| compound | symmetry | system | functional | remark | surface formation energy [J/m2] | lab value |
|---|---|---|---|---|---|---|
| wolframite-type ZnWO4(001) surface | - | 5.0 Å film | PET-OMAD-S (machine-learned potential) | - | 0.69 | - |
| MnFe5 | P2/m | (100) surface, 4.8 Å film | MEAM (force field) | - | 2.29 | - |
| Al1 Ge1 Na1(100) surface | P4/nmm | 10.4 Å film | DFT (r2SCAN) | doubtful: it includes the strain energy of another functional's geometry | 0.65 | - |
| IrCoGeSi | P21 | (001) surface, 14.3 Å film | DFT-PBE | - | 1.82 | - |
| Ge2 Si2 Ta1 Ti1(100) surface | C2 | 6.4 Å film | PET-OMAD-S (machine-learned potential) | - | 1.91 | - |
| Ag1 Ca1(010) surface | Cmcm | 17.1 Å film | PET-MAD-S 1.6 (machine-learned potential) | - | 0.55 | - |
| high-temperature clinoenstatite (MgSiO3) | C2/c | (001) surface plane, 7.4 Å film | PBE+D3 | doubtful: it includes the strain energy of another functional's geometry | 1.51 | - |
| ordered In0.5Al0.5P0.5As0.5(11-20) surface | R3m | 8.2 Å film | PET-OMat-S (machine-learned potential) | - | 0.52 | - |
| Cu1 Ni1 Sb2(10-10) surface | P-3m1 | 14.0 Å film | PET-OMat-S (machine-learned potential) | - | 0.76 | - |
| Au1 Cr1 S2(11-20) surface | R-3m | 7.1 Å film | DFT-PBE | - | 0.61 | - |
| Mo1 Si6 W2(001) surface | Fmmm | 13.6 Å film | SevenNet-0 (machine-learned potential) | - | 1.29 | - |
| Al2 As2 In1 P1(010) surface | Cm | 8.1 Å film | SevenNet-0+D3(BJ) (machine-learned potential) | - | 0.82 | - |
| CdO | F-43m | (110) surface, 7.3 Å film | PBE+D3(BJ) | doubtful: it includes the strain energy of another functional's geometry | 0.92 | CdO (Fm-3m): mean surface energy = 0.5 J/m² (rough surface enthalpy from heat of dissolution of powder, heat of solution calorimetry) |
| Al1 As1 Ga1 N1(11-20) surface | P3m1 | 7.0 Å film | DFT (LDA) | doubtful: it includes the strain energy of another functional's geometry | 0.27 | - |
| N2 Zr3(0001) surface | R-3c | 10.5 Å film | DFT-PBE | - | 2.35 | - |
| Bi2 In1 Tl1(100) surface | Pmma | 7.2 Å film | DFT-PBEsol | - | 0.39 | - |
| AlGaAs2 | P3m1 | (11-20) surface, 12.0 Å film | PBE+D3(BJ) | doubtful: it includes the strain energy of another functional's geometry | 0.85 | - |
| Fe3 Mo1(0001) surface | P6_3/mmc | 8.1 Å film | CHGNet 0.3.0 (machine-learned potential) | - | 1.46 | - |
| Cu2 O3 Sr1(100) surface | Cmmm | 5.9 Å film | WC | doubtful: it includes the strain energy of another functional's geometry | 1.07 | - |
| Co1 Mo1 Ni1 Si6(100) surface | I4mm | 7.3 Å film | DFT-PBE | - | 1.38 | - |
| Co1 Ir1(001) surface | C2/m | 17.3 Å film | RPBE | doubtful: it includes the strain energy of another functional's geometry | 2.89 | - |
| C3 Ta2 Zr1(11-20) surface | P-3m1 | 9.6 Å film | vdW-DF-cx | doubtful: it includes the strain energy of another functional's geometry | 3.81 | - |
| S1 Se2 Sn3(10-10) surface | P-3m1 | 7.2 Å film | DFT-PBEsol | - | 0.32 | - |
| Pt1 Zn1(001) surface | P2_13 | 9.7 Å film | PET-OMat-S (machine-learned potential) | - | 1.14 | - |